{"formula": "pristine copper (100) substrate", "case": "surface Cu atom (bonded to 8 Cu, and to Si of the adsorbate; level with the adsorbate-free surface's top heavy atom; one of 2 alike) beside the adsorbed product of the step SiH2Cl2 → SiH2Cl* + Cl*, adsorbed at an areal density of 0.99/nm²", "xc": "r2SCAN+rVV10", "remark": "the product may have lower forms", "shortest Cu–Cu bond length [Å]": 2.46, "maximum Cu–Cu bond length [Å]": 2.54, "d(Cu–Si_ads) [Å]": 2.41}